Simulation summary

[r2SCAN] BaAuGa2 in Cmcm, orthorhombic: optical absorption per unit volume of a small spherical particle in water between 400 and 700 nm = 19 μm²/μm³, optical absorption per unit volume of a small spherical particle in water between 700 and 1350 nm = 6.7 μm²/μm³
[r2SCAN] Zr2NiPdAu2In2 in P-4m2, tetragonal: optical absorption per unit volume of a small spherical particle in water between 400 and 700 nm = 14 μm²/μm³, optical absorption per unit volume of a small spherical particle in water between 700 and 1350 nm = 7.0 μm²/μm³
[r2SCAN] Zr2Nb2Ru in I4/mmm, tetragonal: optical absorption per unit volume of a small spherical particle in water between 400 and 700 nm = 12 μm²/μm³, optical absorption per unit volume of a small spherical particle in water between 700 and 1350 nm = 4.4 μm²/μm³
[r2SCAN] YRuSi in Pnma, orthorhombic: optical absorption per unit volume of a small spherical particle in water between 400 and 700 nm = 14 μm²/μm³, optical absorption per unit volume of a small spherical particle in water between 700 and 1350 nm = 5.7 μm²/μm³
[r2SCAN] HfMnAu4 in P4/mmm, tetragonal: optical absorption per unit volume of a small spherical particle in water between 400 and 700 nm = 14 μm²/μm³, optical absorption per unit volume of a small spherical particle in water between 700 and 1350 nm = 6.8 μm²/μm³
[r2SCAN] DyTl in Pm-3m, cubic: optical absorption per unit volume of a small spherical particle in water between 400 and 700 nm = 15 μm²/μm³, optical absorption per unit volume of a small spherical particle in water between 700 and 1350 nm = 4.0 μm²/μm³
[r2SCAN] HfZr2Sn4Sb2 in C2, monoclinic: optical absorption per unit volume of a small spherical particle in water between 400 and 700 nm = 11 μm²/μm³, optical absorption per unit volume of a small spherical particle in water between 700 and 1350 nm = 3.8 μm²/μm³
[r2SCAN+rVV10] ScZrSb2 in I41/amd, tetragonal: optical absorption per unit volume of a small spherical particle in water between 400 and 700 nm = 12 μm²/μm³, optical absorption per unit volume of a small spherical particle in water between 700 and 1350 nm = 8.2 μm²/μm³
[r2SCAN] Hf3Co2Zn3 in P-62m, hexagonal: optical absorption per unit volume of a small spherical particle in water between 400 and 700 nm = 15 μm²/μm³, optical absorption per unit volume of a small spherical particle in water between 700 and 1350 nm = 5.3 μm²/μm³
[r2SCAN] Y2AuZn3Al4 in P-4m2, tetragonal: optical absorption per unit volume of a small spherical particle in water between 400 and 700 nm = 13 μm²/μm³, optical absorption per unit volume of a small spherical particle in water between 700 and 1350 nm = 5.7 μm²/μm³
[r2SCAN] Ca3Mg2Zn9 in Immm: optical absorption per unit volume of a small spherical particle in water between 400 and 700 nm = 15 μm²/μm³, optical absorption per unit volume of a small spherical particle in water between 700 and 1350 nm = 3.5 μm²/μm³
[r2SCAN] Sr2Pt2ZnAl in Ibam, orthorhombic: optical absorption per unit volume of a small spherical particle in water between 400 and 700 nm = 25 μm²/μm³, optical absorption per unit volume of a small spherical particle in water between 700 and 1350 nm = 5.2 μm²/μm³
[r2SCAN] La2AgGa3 in Fmmm: optical absorption per unit volume of a small spherical particle in water between 400 and 700 nm = 19 μm²/μm³, optical absorption per unit volume of a small spherical particle in water between 700 and 1350 nm = 7.1 μm²/μm³
[r2SCAN] ScMgRuPd in P4mm, tetragonal: optical absorption per unit volume of a small spherical particle in water between 400 and 700 nm = 19 μm²/μm³, optical absorption per unit volume of a small spherical particle in water between 700 and 1350 nm = 5.0 μm²/μm³
[r2SCAN] Ca2Ni5Si4 in Fmmm, orthorhombic: optical absorption per unit volume of a small spherical particle in water between 400 and 700 nm = 21 μm²/μm³, optical absorption per unit volume of a small spherical particle in water between 700 and 1350 nm = 7.2 μm²/μm³
[r2SCAN] LaAu5Al2 in Immm, orthorhombic: optical absorption per unit volume of a small spherical particle in water between 400 and 700 nm = 24 μm²/μm³, optical absorption per unit volume of a small spherical particle in water between 700 and 1350 nm = 3.7 μm²/μm³
[r2SCAN] Pt2Zn2Ga in P-3m1: optical absorption per unit volume of a small spherical particle in water between 400 and 700 nm = 25 μm²/μm³, optical absorption per unit volume of a small spherical particle in water between 700 and 1350 nm = 3.4 μm²/μm³
[r2SCAN+rVV10] Ba3Pd2As4 in C2/m: optical absorption per unit volume of a small spherical particle in water between 400 and 700 nm = 14 μm²/μm³, optical absorption per unit volume of a small spherical particle in water between 700 and 1350 nm = 4.6 μm²/μm³
[r2SCAN] Sr2Pd3PtIn4 in P-4m2, tetragonal: optical absorption per unit volume of a small spherical particle in water between 400 and 700 nm = 35 μm²/μm³, optical absorption per unit volume of a small spherical particle in water between 700 and 1350 nm = 4.2 μm²/μm³
[r2SCAN] LaSc2Zn6 in P6/mmm, hexagonal: optical absorption per unit volume of a small spherical particle in water between 400 and 700 nm = 20 μm²/μm³, optical absorption per unit volume of a small spherical particle in water between 700 and 1350 nm = 5.4 μm²/μm³
[r2SCAN] TaW2Mo in Imm2, orthorhombic: optical absorption per unit volume of a small spherical particle in water between 400 and 700 nm = 11 μm²/μm³, optical absorption per unit volume of a small spherical particle in water between 700 and 1350 nm = 4.1 μm²/μm³
[r2SCAN] Y5Ni2Cu in I4/mcm: optical absorption per unit volume of a small spherical particle in water between 400 and 700 nm = 21 μm²/μm³, optical absorption per unit volume of a small spherical particle in water between 700 and 1350 nm = 5.3 μm²/μm³
[r2SCAN] Y5Rh2Ge in I4/mcm: optical absorption per unit volume of a small spherical particle in water between 400 and 700 nm = 17 μm²/μm³, optical absorption per unit volume of a small spherical particle in water between 700 and 1350 nm = 5.8 μm²/μm³
[r2SCAN] La2Au4SnSb in P-3m1, trigonal: optical absorption per unit volume of a small spherical particle in water between 400 and 700 nm = 17 μm²/μm³, optical absorption per unit volume of a small spherical particle in water between 700 and 1350 nm = 6.2 μm²/μm³